Computed values

Formula & Symmetry & System & Functional & Tunnelling contribution as a percentage of thermal conductivity \\
\hline
CaMnP4O12 & C2/c & at 300 K & r2SCAN+U & 36 \\
RbC4O2N2H3S & C2/m & at 300 K & r²SCAN & 29 \\